formula	system	theory	remark	result
amorphous In-Zn oxide (In:Zn = 2:1)	Zn atom (neighbours O at 1.85, 1.92, 2.01 and 2.48 Å; nearest metal Zn at 2.98 Å; 1.92 Å from the defect) at an O vacancy (charge +2; the missing O was bonded to 3 In and 1 Zn; nearest metals Zn at 1.9 Å, In at 2.3 Å, In at 2.6 Å, In at 2.7 Å and In at 3.2 Å)	LAK ΔSCF on r2SCAN geometries	not checked against measurements; a learned potential made the glass; without the cell's charged background, about 0.2 eV higher per unit of positive charge	core-level Zn 2p binding-energy shift (relative to its element's mean in the defect-free film) 0.59 eV
surface reaction CH3CCCCH3(ads) + O(ads) → CH3CCCCH2(ads) + OH(ads) on Mo(110)	-	optB88-vdW//rev-vdW-DF2	not checked against measurements	reaction energy (each species adsorbed separately) 1.04 eV
Ir(111), with a quarter layer of O in fcc hollows (2×2)	Mg atom (bonded to 6 C, and to O and Ir of the surface) of intact adsorbed MgCp2, coverage 0.98 per nm²	r2SCAN+rVV10	partly dissociated, with a bond stretched by over 18%	shortest bond length Mg-C 2.39 Å; longest bond length Mg-C 2.50 Å; bond length Mg-O (to the surface) 1.99 Å; bond length Mg-Ir (to the surface) 2.64 Å; height above the adsorbate-free surface's top heavy atom 1.3 Å
amorphous phase of InGaZnO4 (270 K/ps quench)	Zn atom (bonded to 4 O; 2.92 Å from the defect) at an O vacancy (charge +2; the missing O was bonded to 1 In and 3 Zn; nearest metals Zn at 1.9 Å, Zn at 2.1 Å, In at 2.6 Å, Zn at 2.9 Å and Ga at 3.3 Å)	LAK on r2SCAN geometries	such values missed their lab check; a learned potential made the glass; includes a lasting rearrangement of the glass	quadrupole coupling C_Q of ⁶⁷Zn 21.6 MHz
SiOCH model surface of methylated a-SiO2 (2.8 Si-CH3/nm², 1.4 OH/nm²)	reaction tBuCOOH → C5H10O2(CH3)* (in which the surface's Si-C bond parts, with what it took from the surface in brackets; tBuCOOH = pivalic acid), surface cell area 1.45 nm², p = 10 Pa	transition-state theory on optB88-vdW//r2SCAN+rVV10	r2SCAN+rVV10 missed its lab check on sticking probabilities; one patch of a glass that a learned potential made; the slab may have a lower form; with estimated vibrations	log10 of the rate constant of the reaction from the adsorbed state in s⁻¹ (250 °C) -20.5
amorphous Ga-Zn oxide (Ga:Zn = 1:1)	Zn atom (bonded to 4 O; 2.57 Å from the defect) at interstitial H (charge -1; as a hydroxyl; nearest metals Zn at 2.5 Å, Ga at 2.6 Å, Zn at 2.6 Å, Zn at 2.6 Å and Zn at 2.6 Å)	r2SCAN meta-GGA	not checked against measurements; a learned potential made the glass; it may ionize in a larger cell; metals trap two of the electrons, and in HSE06 such forms are almost never as stable as charge +1; includes a lasting rearrangement of the glass; without the cell's charged background, about 0.2 eV higher per unit of positive charge; with the core hole its sign may differ	initial-state Zn 1s binding-energy shift (relative to its element's mean in the defect-free film) 0.20 eV; initial-state Zn 1s binding-energy shift (relative to the same atom without the defect) -0.16 eV
Li + Os system (two neutral atoms in free space)	lowest-lying state found, measured from the free-atom dissociation limit	scalar-relativistic PBE0	not checked against measurements	interaction energy (0.125 Å apart) 9475.0 eV; interaction energy (0.15 Å apart) 6740.5 eV; interaction energy (0.2 Å apart) 3718.8 eV; interaction energy (0.25 Å apart) 2260.8 eV; interaction energy (0.3 Å apart) 1479.1 eV; interaction energy (0.35 Å apart) 1011.8 eV
the gas-phase reaction GaMe3 + H2O → GaMe2(OH) + CH4	-	ωB97M(2)//PBE0-D3(BJ)	not checked against measurements; the barrier from the reactants' complex may be much higher	activation enthalpy at 298 K (one step, from separated reactants) 48.0 kJ/mol